Calculated properties

Crystal  Space group  Functional  Remark  Result
YMn2Co3  No. 191  r2SCAN  -  largest atomic moment 3.35 μB; magnetisation 1.44 T; size of the spin polarisation at Fermi level 52 %; lead of parallel spins over the best other order 96 meV per magnetic atom
GdTeI6  No. 1  r2SCAN  -  largest atomic moment 7.00 μB; magnetisation 0.22 T
Eu2SiSe4  No. 4  r2SCAN  the magnetic order is undecided  largest atomic moment 6.91 μB; magnetisation 0.85 T; lead of parallel spins over the best other order 1 meV per magnetic atom
MnRu2O6  No. 136  r²SCAN+U  -  largest atomic moment 3.17 μB; magnetisation 0.00 T; size of the spin polarisation at Fermi level 0.0 %; lead of parallel spins over the best other order -47 meV per magnetic atom